First-principles data

orthorhombic ScTe2 [Immm, orthorhombic], under uniaxial strain of +1% in the [010] direction / r2SCAN / longest Sc bond length in the first coordination shell: 3.213 Å / mean transverse normal strain: -0.218 %
monoclinic ScZr5 [Cm, monoclinic], P = 1 GPa / r2SCAN / longest Sc bond length in the first coordination shell: 3.280 Å / relative volume variation: -1.113 %
Sc3S [Cmcm], -1.5% uniaxial strain along [010] / r2SCAN / longest Sc bond length in the first coordination shell: 2.804 Å / mean transverse normal strain: 0.328 %
orthorhombic GeSc2S2Te2 [Imm2, orthorhombic], under uniaxial strain of +0.75% in the [010] direction / r2SCAN / longest Sc bond length in the first coordination shell: 2.971 Å / mean transverse normal strain: -0.075 %